## monoclinic SnCu<sub>2</sub>CdTe<sub>3</sub>Se (Cm)
PBEsol results
D(E) averaged from about 0.2 eV below to about 0.2 eV above E<sub>F</sub>: 0.061 states/eV per atom

## tetragonal Rh<sub>2</sub>BaAs<sub>2</sub> (I4/mmm), on the lattice of BaRh2P2
r2SCAN results
D(E) averaged from about 0.2 eV below to about 0.2 eV above E<sub>F</sub>: 0.507 states/eV per atom

## Ca5Mg (P-62m)
mBEEF results
remark: doubtful: the average over energy may be far from the value at the Fermi level itself, and can even change the other way
D(E) averaged from about 0.2 eV below to about 0.2 eV above E<sub>F</sub>: 0.850 states/eV per atom

## rhombohedral Nb<sub>3</sub>C<sub>2</sub> (R-3c), on the lattice of Zr3C2
PBEsol results
D(E) averaged from about 0.2 eV below to about 0.2 eV above E<sub>F</sub>: 0.635 states/eV per atom